Calculated properties

HSE06 gives Na₃YBi₂ (space group Pmn2₁, orthorhombic) a calculated Eg (direct) of 1.12 eV.
r2SCAN gives Ni₂FeGe (space group P4/mmm, tetragonal) a V/N of 11.6 Å3/atom.
r2SCAN predicts that SbPO4 (space group P21/m) has an E_form of -2.02 eV/atom.
r2SCAN+rVV10 predicts that Ga₄GeSiS₄ (space group R3m, rhombohedral) has a mass density of 3.89 g/cm³, an energy relative to competing phases of 30 meV atom⁻¹ and an E_coh of 3.92 eV/atom.
r2SCAN gives KTeF5 (space group Pbcm) a bulk modulus B of 15 GPa.
r2SCAN+rVV10 gives KCu₄P₂ (space group R3̄m, rhombohedral) a lowest plasma energy Ep over electric-field directions of 0.18 eV, a fraction of incident solar radiation absorbed by a flat surface of 56 %, a LSPR quality factor −ε′/ε″ (λ = 633 nm) of 0.00 and a power reflection coefficient at 633 nm of 33 %.
r2SCAN predicts that α-AlF3 (space group R-3c) has a static k value of 4.8. Experiment gives it a static permittivity of 6.
HSE06 predicts that Ba₃HfO₅ (space group Pmm2, orthorhombic) has a calculated band gap Eg of 4.14 eV.
r2SCAN gives ScAlB₄ (space group Pbam, orthorhombic) a hyperbolic bandwidth of 0.00 eV, a chroma of 3, a lightness L* of 73, an a* (redness/greenness) of 2, a CIELAB yellow-blue coordinate b* of 2 and a lowest plasma energy Ep over electric-field directions of 3.05 eV.
r2SCAN predicts that Ca₄P₂HI (space group R3̄m, rhombohedral) has a mass density of 2.83 g/cm³, an energy relative to competing phases of 77 meV atom⁻¹ and an E_coh of 3.64 eV/atom.
Boltzmann equation in r2SCAN gives brannerite-type ThTi₂O₆ (temperature: 300) a direction-averaged lattice contribution to the thermal conductivity at room temperature from Boltzmann transport theory at the r2SCAN level of 3.95 W m-1 K-1, a lowest directional κL at room temperature (r2SCAN) of 3.07 W m-1 K-1, a ratio of the largest to the smallest principal lattice thermal conductivity at room temperature calculated with r2SCAN of 1.7, a r2SCAN average phonon linewidth-to-frequency ratio at room temperature of 5.8 % and a r2SCAN BTE coherent share of κ_lat at room temperature of 14 %.
r2SCAN gives Li₂SrMgSb₂ (space group P3̄m1, trigonal) an E_form of -0.89 eV/atom.
r2SCAN+rVV10 gives zinc-blende MnS a largest atomic magnetic moment of 4.09 μB, a μ_0M_s of 0.00 T and an E(lowest non-FM order) − E(FM) of -210 meV per magnetic atom. When it is measured, the ordered moment is 5 μB (β, zinc blende, for Mn).
the learned potential PET-MAD, at its own relaxed structure and not DFT's predicts that BaIrSi (space group P2₁3, cubic) has a V0 (MLIP-relaxed structure) of 24.25 Å3/atom, a MLFF-predicted E_form after MLFF relaxation of -0.843 eV/atom and a MLIP energy above competing phases (MLIP-relaxed structures) of 51 meV atom⁻¹.
phonons alone in r2SCAN, at 300 K gives LiLaAu2P2 (space group P-3m1) a r2SCAN electron mean free path at room temperature of 19.0 nm.
r2SCAN predicts that O3-NaScO₂ (space group R3̄m, rhombohedral) has an average LO phonon energy of 77 meV, a high-frequency relative permittivity used in polaron modelling of 3.56 and a static relative permittivity εs entering the polaron model of 14.6.